Cr2RuS5 in No. 9
functional: r²SCAN+rVV10
mean atomic volume: 16.3 Å^3/atom

RbCuHfS3 in No. 63
functional: r2SCAN
formation energy per atom: -1.48 eV/atom

K4PbO3(O2) in No. 2
functional: r2SCAN
magnetic moment per atom: 0.00 Bohr magnetons per atom

ClF3 (chlorine trifluoride) in No. 62
functional: diffusion Monte Carlo on cohesion (with LDA's fixed nodes, against r²SCAN)
change in cohesive energy on going from DFT to diffusion QMC: -0.21 eV/atom

Cs7Sn7SbSe12 in R3
functional: HSE06
calculated smallest valence-to-conduction band separation at the same k-point: 1.85 eV
calculated Eg (with SOC): 1.69 eV

Cs2Ag2HgAs2 in No. 12
functional: r2SCAN
calculated density: 4.91 g/cm^3
energy relative to competing phases: 5 meV atom⁻¹
cohesion energy: 2.28 eV/atom

MgVO2 in No. 166, temperature: 1600
functional: PET-OMat, by classical dynamics
linear thermal expansivity α averaged over 300–1600 K in MD with a foundation potential: 16.2 ppm/°C

Ag2InGe in No. 11
functional: r2SCAN
mean atomic volume: 20.3 Å^3/atom

Ni2Ti3N3 in I4/mmm
functional: PBEsol
shear elastic modulus: 148 GPa
modulus of elasticity in tension: 373 GPa

CuSc3O5 in No. 12
functional: r2SCAN
mean atomic volume: 12.8 Å^3/atom

W3Pb in Pm-3n
functional: r2SCAN
magnetic moment per atom: 0.00 Bohr magnetons per atom

ZrTiVMn3(001) slab in No. 99
functional: r2SCAN
surface formation energy: 1.62 J m⁻²

Zr3Sb2O10 in No. 7
functional: HSE06
calculated smallest valence-to-conduction band separation at the same k-point: 3.12 eV
calculated Eg (with SOC): 2.80 eV

La2Mg3N4 in P21/m
functional: r2SCAN
calculated density: 5.02 g/cm^3
energy relative to competing phases: 13 meV atom⁻¹
cohesion energy: 4.75 eV/atom

Bi2Ni2S5 in No. 36
functional: r²SCAN+rVV10
magnetic moment per atom: 0.00 Bohr magnetons per atom

CrSi2 in I4/mmm, (001) surface, no spin
functional: PBEsol
surface formation energy: 2.77 J m⁻²

CaSnGe2Se4 in No. 123
functional: r²SCAN+rVV10
magnetic moment per atom: 0.00 Bohr magnetons per atom

SnGeTe2 in No. 166
functional: r²SCAN+rVV10
mean atomic volume: 30.2 Å^3/atom

Gd3In5O12 in No. 148
functional: r2SCAN
calculated density: 7.30 g/cm^3
energy relative to competing phases: 41 meV atom⁻¹
cohesion energy: 5.42 eV/atom

Li2Hf2IrPtAlSn in No. 160, temperature: 300, doping: 20
functional: r²SCAN's bands with HSE06's correction to the gap (with spin-orbit coupling)
calculated band gap with SOC (negative for band overlap): 1.92 eV

Fe2O3 in Cmc21, (100) surface
functional: r²SCAN+U
surface formation energy: 0.96 J m⁻²
experiment: Fe2O3 (R-3c): mean surface energy = 1.357 J/m²

TiVB4 in No. 191
functional: r2SCAN
magnetic moment per atom: 0.00 Bohr magnetons per atom

MgZnBeO3 in No. 4
functional: r2SCAN
calculated density: 4.13 g/cm^3
energy relative to competing phases: 61 meV atom⁻¹
cohesion energy: 5.05 eV/atom

MnRhIr in P4/mmm
functional: r2SCAN
maximum local moment m_max: 3.61 μ_B
saturation magnetic polarisation Js: 0.00 T
absolute spin polarisation at the Fermi level: 0.00 %
E(lowest non-FM order) − E(FM): -244 meV per magnetic atom

V2Au3P3 in No. 12
functional: r²SCAN+rVV10
mean atomic volume: 15.1 Å^3/atom

LiSbF6 in R-3
functional: HSE06
calculated bandgap energy: 7.76 eV

NiRh2O4 in Imma
functional: r²SCAN+U
calculated density: 7.09 g/cm^3

Ba2CrRuO6 in No. 186
functional: r2SCAN
calculated density: 6.37 g/cm^3
cohesion energy: 5.42 eV/atom

Ti3AlP4 in No. 164
functional: r²SCAN+rVV10
formation energy per atom: -1.10 eV/atom

NbMoC2 in No. 166
functional: r2SCAN
formation energy per atom: -0.31 eV/atom

Mn2SnSiO6 in No. 62
functional: the learned potential PET-OMATPES, at its own relaxed structure and not DFT's
V0 (MLIP-relaxed structure): 11.91 Å^3/atom
ML-potential energy of formation for structures optimised with the same potential: -2.182 eV/atom
energy relative to competing phases from a machine-learning potential at its own optimized geometries: 81 meV atom⁻¹

Pt9Si in No. 63
functional: r2SCAN
formation energy per atom: -0.13 eV/atom